Calculated properties

Formula, Space group, System, Theory, Remark, Result
V on Ru's site in amorphous Ru46W28N26, -, mean over sites, DFT-r2SCAN, a learned potential made the glass, Bader partial charge of vanadium 1.23 e; Bader volume of V 9.2 Å³; on-site magnetic moment of V 0 μ_B; dNN of V 1.93 Å
"Si(110), with one H on each top Si atom", -, "etch step H2O2(g) → H2O (near the surface, with no covalent bond to it) + O (on the site's own Si and its neighbour H), with the surface's Si-H parted (the first reaction of H2O2 near the Si-Si back bond of (*Si)(*SiH)2SiH), 1.25 nm² cell", transition-state theory on HSE06-D3(BJ)//r²SCAN+rVV10, r2SCAN+rVV10 missed its lab check on barriers; another bond may react more easily, log10 of the elementary-step rate per free surface site in s⁻¹ from the gas at p = 1 Torr and T = 25 °C -13.8; log10 of the elementary-step rate per free surface site in s⁻¹ from the gas at p = 1 Torr and T = 250 °C -6.6; log10 of the elementary-step rate per free surface site in s⁻¹ from the gas at p = 1 Torr and T = 600 °C -2.5; log10 of the rate constant in s⁻¹ for passage from the adsorbed state through the TS at 25 °C -7.3; log10 of the rate constant in s⁻¹ for passage from the adsorbed state through the TS at 250 °C 0.9
non-crystalline In-Zn oxide of metal composition In:Zn = 1:5, -, "O atom (bonded to 4 Zn; 2.60 Å from the defect) at interstitial H (charge -1; as H on metal; nearest metals Zn at 1.7 Å, Zn at 1.7 Å, Zn at 1.7 Å, Zn at 3.3 Å and Zn at 3.4 Å)", LAK on r²SCAN geometries, such values missed their lab check; a learned potential made the glass; usually not the lowest form at this charge, C_Q(¹⁷O) 2.63 MHz
interstitial Si near the interface of Si4O5N2 on Si(001), -, "on the amorphous Si4O5N2 side of interface 1 at 0.3 Å, 1 N + 3 Si neighbours in the +2 state and 1 O + 2 Si in the -2 state", DFT-HSE06, one site in one model; one charge is only metastable; includes a wider rearrangement of the stack; a charge may be bound only by the small cell; this method missed its lab check; includes rebonding, "vertical transition level relative to the Si valence band maximum, q = -1 → 0 0.96 eV; ionic relaxation energy in charge state 0 after a vertical transition from charge state -1 1.64 eV; 1D configuration coordinate offset ΔQ, charge states 0/-1 15.5 amu^½ Å"
regular Si–O bond near the interface between amorphous SiO2 and amorphous Al2O3 on top of it, -, "0.4 Å into the amorphous Al2O3 from interface 1, total charge 0, reaction: Si-O + H2 → Si-H + H-O", r²SCAN+rVV10, "one path at one site in one model; more than one step, with one saddle converged; not checked against measurements", apparent activation energy relative to the separated neutral site and gas-phase H2 2.98 eV
HfO2, Pca2_1, Ir_Hf, DFT-HSE06, -, "nearest-neighbour Ir–O distance, charge state -5 2.03 Å; displacement of Ir from the lattice site in charge state -5 1.29 Å"
Al(111) (clean surface), -, "ordered monolayer of the phosphonic acid C18H39O3P (R-PO(OH)2 → RPO3H* + ½ H2, R = octadecyl), 2-molecule cell, 4.15 molecules/nm²", rev-vdW-DF2, not checked against measurements; a thicker slab binds a little more weakly, "per-molecule reaction energy ΔEr (from the uncoated surface and gaseous reactant, ΔEr < 0 favorable) -3.86 eV; monolayer formation energy per unit area from the uncoated surface and the gas (negative if favourable) -16.0 eV/nm²"
isolated slab with 6 metal-atom layers built from bulk P21/c Hf0.5Zr0.5O2 in the (010) orientation, -, "hafnium planes alternating with zirconium planes, each surface having 2 oxygen atom(s) per 27 Å² cell replaced with 2 fluorine atoms apiece", r²SCAN+rVV10, not checked against measurements; the k-mesh can miss a band edge, "χ (from bulk CBM, face with higher E_vac) 4.78 eV; electron affinity (EA) based on the bulk conduction band edge, on the side where the vacuum level is lower 3.95 eV"
C, Fd-3m, "Au_C, charge 0, spin 3/2, about Td symmetry, nucleus: C with 4 C at 1.52 to 1.55 Å, 3.94 Å from the atom with the most spin, mean of 12 alike", r²SCAN on HSE06 geometries, -, Voronoi atomic spin population ρ 0.034 electrons
alpha-CaF2, -, "V_F–Na_Ca center, charge-state-specific ground-state geometry", DD-r²SCAN, not checked against measurements, "charge-state -1 relaxation volume, Fermi level pinned to the valence band edge 5.0 Å³; ΔV_rel (q = -1, EF = EC) -6.4 Å³"
AuAl2, Fm-3m, Ir on Al's site, DFT-r2SCAN, -, partial charge on iridium from Bader analysis -0.87 e; atomic magnetic moment of iridium 0 μ_B; defect relaxation volume -0.7 Å³; minimum Ir-Au distance 2.71 Å; minimum Ir-Al distance 2.89 Å
F_O in amorphous In-Ga-Zn-O (In:Ga:Zn = 1:3:2), -, "site mean, EF set to the CBM, μ values = ½E(F2) and ½E(O2)", HISS, a learned potential made the glass; not checked against measurements, energy required to form the defect in charge state +1 0.15 eV
"hydroxylated α-Al2O3(1-102), with 4.1 terminal OH and 4.1 bridging OH per nm²", -, "surface Al atom (bonded to 5 O, and to O of the adsorbate; 1.6 Å below the adsorbate-free surface's top heavy atom; one of 2 alike) beside reacted acetylacetone (enol) (split into C5H7O2 (on Al) and H (on O)), coverage 0.82 per nm²", r²SCAN on r²SCAN+rVV10 geometries, other products may be lower, "atoms-in-molecules (AIM) charge on Al in the ground state 2.52 e; final-state partial charge on Al from Bader analysis, including the charge of the core hole 2.95 e; range of initial-state Al 2p3/2 core-level shifts among like atoms (max − min) 0.18 eV"
BaTiO3, P4mm, "tetragonal perovskite phase, stretched along [111] under uniaxial stress", DFT-r2SCAN, "in r2SCAN the structure is unstable, or nearly so, even before it's strained", true stress at 1% tensile strain 1.15 GPa; true stress at 1.38% tensile strain 2.02 GPa; true stress at 1.75% tensile strain 2.80 GPa; true stress at 2.5% tensile strain 4.28 GPa; true stress at 5% tensile strain 8.35 GPa; true stress at 7.5% tensile strain 11.3 GPa
β-Si3N4(0001) with 6.0 NH2 and 6.0 NH per nm², -, "C atom (in a molecule with no bond to the surface; bonded to O and 2 C; one of 2 alike) of intact adsorbed 2,2,6,6-tetramethyl-3,5-heptanedione (enol), coverage 0.67 per nm²", HSE06 ΔSCF on r²SCAN+rVV10 geometries, "its lab check passed, but had no case like this; less sure, as electrons probably drifted into a level that the hole pulls down", "EB(C 1s) (adsorbate-free surface E_vac = 0, calibrated to one experimental line) 291.81 eV"
interstitially incorporated O2 molecule in amorphous gallium-zinc oxide (Ga:Zn molar ratio of 5:1), -, "charge -2, as a peroxide ion, with O bonded to Ga at 1.86 Å, Ga at 2.19 Å, and O bonded to Ga at 2.07 Å, Ga at 2.20 Å", DFT-r2SCAN, a learned potential made the glass, oxygen–oxygen bond length 1.477 Å; largest harmonic vibrational wavenumber with only the defect atoms free to move 890 cm-1; average partial charge of that oxygen from Bader analysis -0.71 e
α-quartz SiO2, P3_221, "Zr_Si–Hf_Si center, charge-state-specific ground-state geometry", DFT-HSE06, the supercell may bias an open shell's anisotropy; depends on the cell's size; not checked against measurements, "dΔE_f/dε for (001) in-plane biaxial strain (positive in tension), q = +1, εF = 0 at the VBM -85 meV/%; rate of change of the formation energy with uniaxial-stress tensile strain along [100], q = +1, Fermi energy at the valence band edge, lowest value over orientations -68 meV/%; strain coefficient of the formation energy (tension positive) for uniaxial loading along [100] with free lateral relaxation, most positive over orientations, charge +1, Fermi level at EV -5 meV/%"
C2H2* → CHC* + H* on Ru/Si-terminated RuSi(110) (CsCl-type) with 14.4 Si per nm² already adsorbed, -, periodic surface cell of 0.97 square nanometres, harmonic transition-state theory on rev-vdW-DF2, "this method missed its lab check on clean surfaces' barriers; the barrier may be too high, as the path starts above the reactants' lowest state; the surface itself rearranges; the barrier may be too low, as DFT didn't follow the whole path", common logarithm of the reaction probability per molecule striking the surface from the gas at 300 °C 0.0
bare monoclinic ZrO2(-111), -, "F atom (bonded to C, and to Zr of the surface) of intact adsorbed CHF3, coverage 0.75 per nm²", r²SCAN ΔSCF on r²SCAN+rVV10 geometries, "its lab check passed, but had no case like this", "EB(F 1s) (adsorbate-free surface E_vac = 0, calibrated to one experimental line) 693.74 eV"
elementary step CH3CH2I* + * → C2H5* + I* on Cu(111), -, -, optB88-vdW//rev-vdW-DF2, the same calculation in rev-vdW-DF2 missed its lab check; a structure isn't fully relaxed, "ETS − EIS, with the adsorbed reactant as initial state 0.43 eV; transition-state energy referenced to the vapour-phase reactant -0.29 eV"
reaction RhCp(CO)2* → Rh(cyclo[CCHCHCHCH])(CO)2* + H* on Rh(211) precovered with 7.9 O per nm², -, periodic surface cell of 1.78 square nanometres, rev-vdW-DF2, "this method missed its lab check on clean surfaces' barriers; the layer rearranges into a higher form than its reference, and a lower one may exist", transition-state energy referenced to the vapour-phase reactant -1.34 eV
Dy2O3, Ia-3, "Cr on Dy's site, on the 8a site with 6 O neighbours at a mean 2.28 Å", DD-RSH-CAM, this method missed its lab check, lowest value of q among the stable charge states -1 e
"α-AlF3, (11-20) surface", -, "reaction Al* + 3 F* + 2 SiI4(g) → Al vacancy + AlFI2(g) + 2 SiFI3(g) at a top Al atom (originally bonded to 5 F), in-plane supercell area: 1.39 nm2", ωB97M-V//r²SCAN+rVV10, r2SCAN+rVV10 missed its lab check on which materials etch, overall energy of reaction per atom etched 3.56 eV
SiO2 on (11-20) 4H-SiC, -, "C vacancy (charge 0; 6.9 Å into the 4H-SiC from the interface; nearest its centre are Si at 1.8 Å, Si at 1.8 Å and Si at 1.8 Å) in a stack", PBEsol on HSE06 geometries, atoms' shifts narrowly missed their lab check; one small model of the interface, "defect-induced initial-state Si 2p binding-energy shift averaged over 4 atoms 1.8 Å from the defect center 0.18 eV; initial-state contribution to the defect-induced C 1s binding-energy shift ΔEB, averaged over 2 atoms 2.9 Å from the defect center (algebraically lower of 2 distinct shifts at that distance) 0.42 eV; initial-state C 1s core-level shift (CLS) in binding energy due to the defect for a single atom at 2.9 Å from its centre (higher in value of 2 inequivalent sites there) 0.46 eV; change in initial-state C 1s binding energy caused by the defect at one atom 3.0 Å from its centre 0.43 eV; defect-induced initial-state C 1s binding-energy shift averaged over 6 atoms 3.1 Å from the defect center -0.04 eV; change in initial-state Si 2p binding energy caused by the defect at one atom 3.1 Å from its centre -0.02 eV"
reaction Ni(cyclo[CCHCHCHCH])(Cp)* → Ni(Cp)* + cyclo[CCHCHCHCH]* on Al-terminated Ni2Al3(10-11), -, -, rev-vdW-DF2, this method puts whole depositions too far uphill, reaction energy with each species adsorbed separately -0.73 eV
interstitial H in non-crystalline In-Sc oxide of metal ratio In:Sc = 5:1, -, "EF = E_CBM, μ = ½E(H2)", HSE06 (relaxed in HSE06), a learned potential made the glass; not checked against measurements, SD of E_form over sites (charge state +1) 0.12 eV; standard deviation of the formation energy over sites in charge state -1 (only hydride configurations counted for charge -1) 0.34 eV
non-crystalline In–Ga–Zn oxide with [In]:[Ga]:[Zn] = 1:3:6, -, "O atom (bonded to 2 Ga and 1 Zn; 2.72 Å from the defect) at an O vacancy holding one H (charge -1; as H on metal; the missing O was bonded to 2 Ga and 1 Zn; nearest metals Ga at 1.7 Å, Zn at 1.9 Å, Ga at 2.5 Å, Zn at 3.2 Å and Ga at 3.3 Å)", DFT-r2SCAN, "such values missed their lab check; a learned potential made the glass; it may ionize in a larger cell; metals trap two of the electrons, and in HSE06 such forms are almost never as stable as charge +1", C_Q(¹⁷O) 5.52 MHz; asymmetry parameter of the nuclear quadrupole interaction 0.50
Sb_Si substitutional defect at the metastable tetragonal MoSi2(110)∥α-quartz SiO2(0001) coincidence interface with O-terminated quartz, -, "solute replacing Si, d = 0.7 Å from the interface plane, solute density 1/1.59 nm⁻², coincidence cell 9:7, twist 19°, ε(SiO2) = 4.4%, 4%", DFT-r2SCAN, "not checked against measurements; an idealized interface, with no sites tried inside the SiO2; the partner has distorted; the clean interface may be only metastable; the host has moments that may be an artifact; the solute relaxes over 1 Å off that site", impurity segregation energy with respect to a substitutional lattice site in bulk MoSi2 (negative if bound) -1.87 eV
"capacitor at V = 0 (film: wurtzite Ga0.67Sc0.33N (0001), both electrodes: VN (111) with N termination)", -, "8-cation-layer film, minority cations ordered in zigzag chains, NaCl-type VN electrodes strained to the film's lattice, monodomain, sharp interfaces", LDA on r²SCAN+rVV10 geometries, the same calculation in r2SCAN+rVV10 missed its lab check; an electrode reconstructed; includes any change in the interface's bonding, ΔΦB for electrons (P away from electrode − P toward electrode) 0.33 eV
"thermal ALD of ZrAl3 on Al-terminated D023-ZrAl3(110) from ZrCpCl3, then AlCl3, then H2", -, "doses: 10 Pa for 2 s then 100 Pa for 10 s then 100 Pa for 10 s, with 5 s purges", a mean-field microkinetic model on rev-vdW-DF2 (worse than guessing on published processes), "this model missed its lab check; the model has no sink for the precursor's carbon, so any that stays limits growth; etching, with solid C favoured; that may be false, as this functional puts deposition too far uphill; the amount may depend on the film's assumed reach", net Al GPC at 400 °C -11 atoms/nm²; net Zr GPC at 400 °C -3.8 atoms/nm²
zinc-blende GaAs, F-43m, "N_As–Ga_As center, charge 0, spin 1, about Cs symmetry, nucleus: Ga with 3 As at 2.46 to 2.47 Å and 1 Ga at 2.48 Å, 2.48 Å from the atom with the most spin", DD-PBE0 on HSE06 geometries, the ground state is unsure, Voronoi atomic spin population ρ 0.076 electrons
an O vacancy near the interface of SiO2 on Si(001), -, "0.1 Å into the Si from interface 1, total charge +1, reaction: Si-H-Si → Si-Si + H on a nearby anion", DFT-r2SCAN, "one path at one site in one model; more than one step, with one saddle converged; not checked against measurements", Ea (forward) 1.39 eV